Simulation summary

When ZrWN2 (P-6m2) is calculated with PBE, the unit cell dimension a is 2.956 Å, the unit-cell parameter c is 5.954 Å, the density is 11.17 g cm⁻³ and the mean nearest-neighbor separation is 2.213 Å.

We ran PBE on MgSnN2 (R3m) (+2% uniaxial strain along [0001]) and found that its unit cell dimension a is 3.427 Å, its unit-cell parameter c is 17.31 Å, its density is 4.838 g cm⁻³, its mean nearest-neighbor separation is 2.072 Å, its min. Sn–1NN distance is 2.018 Å and its longest center-to-vertex distance in the Sn coordination polyhedron is 2.166 Å.

We ran PBEsol on MoWN2 (P-6m2) (+2% isotropic strain within the (0001) plane) and found that its unit cell dimension a is 2.906 Å, its unit-cell parameter c is 11.27 Å, its density is 12.41 g cm⁻³, its mean nearest-neighbor separation is 2.169 Å, its min. W–1NN distance is 2.154 Å and its longest center-to-vertex distance in the W coordination polyhedron is 2.197 Å.

When Cs2ZrPAs (Immm) is calculated with PBE, the unit cell dimension a is 5.177 Å, the lattice parameter b is 5.328 Å, the unit-cell parameter c is 15.06 Å, the density is 3.701 g cm⁻³ and the mean nearest-neighbor separation is 2.985 Å.